Calculated properties

With RPBE//rev-vdW-DF2, we obtain for the reaction Ru(cymene)(tmm)* + O* → Ru(cyclo[C(C(CH3)2)CHCHC(CH3)CHCH])(tmm)* + OH* on Ru(0001) (cymene: p-cymene, tmm: trimethylenemethane) (remark: this method puts whole depositions too far uphill) a ΔEr (each adsorbed species calculated separately) of -1.57 eV.

Calculations on the reaction CH₂C(O)O* + O* → CHC(O)O* + OH* on the Rh(211) surface with RPBE//rev-vdW-DF2 (remark: not checked against measurements) yield a ΔEr (each adsorbed species calculated separately) of 0.06 eV.

Calculations on the reaction CH2CO* → CH2* + CO* on Mo(321) with RPBE//rev-vdW-DF2 (remark: not checked against measurements) yield a ΔEr (each adsorbed species calculated separately) of -0.14 eV.

With optB88-vdW//rev-vdW-DF2, we obtain for the dissociation of adsorbed Al(N(CH₃)₂)Cl₂ into adsorbed AlCl₂ and adsorbed N(CH₃)₂ on Al/Ni-terminated NiAl(110) (remark: this method puts whole depositions too far uphill) a ΔEr (each adsorbed species calculated separately) of 0.84 eV.

With rev-vdW-DF2, we obtain for the reaction Ir(C2H4)2(Cp)* → Ir(C2H4)2* + (Cp)* on Ir(211) (remark: this method puts whole depositions too far uphill) a ΔEr (each adsorbed species calculated separately) of -2.06 eV.

Calculations on the reaction CHCHCHCHCHO* → CHCHCCHCHO* + H* on Cu(111) with rev-vdW-DF2 (remark: not checked against measurements) yield a ΔEr (each adsorbed species calculated separately) of 0.44 eV.

With ωB97M-V//r²SCAN+rVV10, we obtain for the reaction Ru(C6H6)(chd·H)* + H2 → RuH(C6H6)* + chd·H2 on amorphous Si3N4 with 4.3 NH2 and 4.3 NH per nm², carrying the product of N-H* + Ru(C6H6)(chd) → N-Ru(C6H6)(chd·H)* (1.16 nm² supercell) (remark: not checked against measurements; its edge-sharing tetrahedra may be unusually reactive; one patch of a glass that a learned potential made; other bonds change too; the precursor's own reaction is doubtful; the slab has a lower form) an E(adsorbed products) − E(separated reactants) of -0.49 eV, a ΔE_rxn (separated reactants → separated products) of 1.63 eV and a by-product desorption energy of 2.12 eV.

With rev-vdW-DF2, we obtain for the reaction Ni(CH2CHCH2)2* + O* → Ni(CH2CHCH2)(CH2CHCH)* + OH* on Ni(111) (remark: this method puts whole depositions too far uphill) a ΔEr (each adsorbed species calculated separately) of -0.25 eV.

Calculations on the reaction SiCl2N(CH3)2* → N(CH3)2* + SiCl2* on Ru/Si-terminated CsCl-type RuSi(110) with rev-vdW-DF2 (remark: not checked against measurements) yield a ΔEr (each adsorbed species calculated separately) of 0.72 eV.

Calculations on the elementary step SiBrI₃* + * → SiI₃* + Br* on tetragonal MoSi₂(112) with Si termination with r²SCAN+rVV10//rev-vdW-DF2 (remark: not checked against measurements) yield a ΔEr (each adsorbed species calculated separately) of -1.74 eV.

With r²SCAN+rVV10//rev-vdW-DF2, we obtain for the dissociation of adsorbed CHOH into adsorbed HCO and H on the Al/Sc-terminated Al₃Sc(111) surface (remark: not checked against measurements) a ΔEr (each adsorbed species calculated separately) of -0.61 eV.

Calculations on the reaction TiCpCl2* → TiCl2* + (Cp)* on Al-terminated Al3Ti(110) with rev-vdW-DF2 (remark: this method puts whole depositions too far uphill) yield a ΔEr (each adsorbed species calculated separately) of 0.80 eV.

With RPBE//rev-vdW-DF2, we obtain for scission of CH₃C* into CH₂C* and H* on the (100) face of the δ phase of Ni₂Si terminated by Ni (axes b < a < c) (remark: not checked against measurements) a ΔEr (each adsorbed species calculated separately) of 0.05 eV.

Calculations on the reaction SiH3Me → SiH2Me* + H* (opening one of the surface's Si-Ge bonds; SiH3Me = methylsilane) on Si₀.₅Ge₀.₅(100)-(2×1):H (1 H per dimer atom) (1.22 nm² supercell) with optB88-vdW//r²SCAN+rVV10 (remark: not checked against measurements; one random arrangement of the alloy) yield an E(adsorbed products) − E(separated reactants) of -0.38 eV.

With RPBE//rev-vdW-DF2, we obtain for the reaction SiCl₂I₂(a) → SiCl₂I(a) + I(a) on RhSi(011) in the MnP structure with Si termination (axes b < a < c) (remark: not checked against measurements) a ΔEr (each adsorbed species calculated separately) of -1.04 eV.

Calculations on the reaction OMe* + SiMe3(NMe2) → NMe2* + SiMe3(OMe) (SiMe3(NMe2) = (dimethylamino)trimethylsilane) on α-cristobalite SiO2(101) with 4.9 OCH3 per nm² (1.63 nm² cell) with rev-vdW-DF2//r²SCAN+rVV10 (remark: not checked against measurements) yield an E(adsorbed products) − E(separated reactants) of -0.34 eV, a ΔE_rxn (separated reactants → separated products) of 0.06 eV and a by-product desorption energy of 0.40 eV.

Calculations on the reaction Ti(CH3CH(CH3)O)4(NH3)* → Ti(CH3CH(CH3)O)4* + NH3* on N/Ti-terminated TiN(100) with rev-vdW-DF2 (remark: this method puts whole depositions too far uphill) yield a ΔEr (each adsorbed species calculated separately) of -0.36 eV.

Calculations on the reaction Hf(NMe2)4 → HfC8H24N4(H)* (in which the surface's O-H bond parts, with what it took from the surface in brackets; Hf(NMe2)4 = tetrakis(dimethylamido)hafnium) at a full inhibitor layer of butanethiol (bound by BuSH + OH* → C4H9S* + H2O; 3.3 per nm²) on amorphous HfO₂ surface with an OH density of 6.7 nm⁻² (1.19 nm² supercell) with ωB97M-V//r²SCAN+rVV10 (remark: not checked against measurements; one patch of a glass that a learned potential made) yield an E(adsorbed products) − E(separated reactants) of -1.96 eV.

With rev-vdW-DF2//r²SCAN+rVV10, we obtain for the reaction SbCl3(g) → SbCl2* + Cl* (dissociative adsorption) at two neighbouring rebonded atoms at a step's foot (bare Si and bare Si) on stepped Si(001)-(2×1) with rebonded SB steps, H-terminated except at the reaction site (4.73 nm² surface cell) (remark: not checked against measurements) a reaction energy with the separated reactants as the zero of energy, to the product of -3.04 eV.

With rev-vdW-DF2//r²SCAN+rVV10, we obtain for the reaction SiH4(g) → SiH3* + H* (dissociative adsorption; SiH3 goes to the Al adatom and H to the Al rest atom) at an adatom and the nearest rest atom (bare Al and bare Al) on 2×2 Al-adatom reconstruction of clean AlN(0001) (1.00 nm² supercell) (remark: not checked against measurements; other bonds change too; the product isn't quite the equation's) an E_rxn of the product vs. separated reactants of -1.49 eV.

Calculations on the reaction Hacac → acac* + H* (by O-H scission; Hacac = acetylacetone (enol)) on OH-terminated a-MoO₃ (4.1 OH/nm²) as a model for molybdenum native oxide (1.46 nm² supercell) with optB88-vdW//r²SCAN+rVV10 (remark: not checked against measurements; one patch of a glass that a learned potential made; the product is barely a minimum) yield an E(adsorbed products) − E(separated reactants) of -0.69 eV.

Calculations on the reaction O-H* + SiH3(nBu) → O-SiH2(nBu)* + H2 (SiH3(nBu) = butylsilane) on amorphous Al2O3 with 7.2 OH per nm² (1.11 nm² cell) with rev-vdW-DF2//r²SCAN+rVV10 (remark: not checked against measurements; one patch of a glass that a learned potential made; the slab has a lower form) yield an E(adsorbed products) − E(separated reactants) of -1.03 eV, a ΔE_rxn (separated reactants → separated products) of -0.92 eV and a by-product desorption energy of 0.11 eV.

Calculations on SiClN(C(CH₃)(NCH(CH₃)₂))(CH(CH₃)₂)* decomposition to SiCl* and iPr-amd* on NiSi(111) with Ni/Si termination (iPr-amd: N,N'-diisopropylacetamidinate) with r²SCAN+rVV10//rev-vdW-DF2 (remark: not checked against measurements; the surface itself rearranges) yield a ΔEr (each adsorbed species calculated separately) of -0.90 eV.

Calculations on the dissociation of adsorbed TiCl₂ into adsorbed TiCl and adsorbed Cl on the Si-terminated (021) surface of C49-TiSi₂ (indexed with a < c < b) with r²SCAN+rVV10//rev-vdW-DF2 (remark: this method puts whole depositions too far uphill) yield a ΔEr (each adsorbed species calculated separately) of -0.40 eV.